{"compound": "NiAl", "space_group": "Pm-3m", "system": "step along [011] on the Al-terminated (100) surface, unreconstructed, one layer high, from the vicinal (2 -1 1) surface with terraces 4.0 Å wide, third lowest-energy edge termination in PBEsol at midway chemical potentials, whose least coordinated atom is Al with 4 neighbours, with 1 more Al atom per period than the crystal and its terraces would have", "method": "PBEsol", "remark": "such dipoles came out smaller than the few measured ones", "step-induced dipole moment μ per edge repeat (μ > 0 lowers the work function) [D]": -0.215}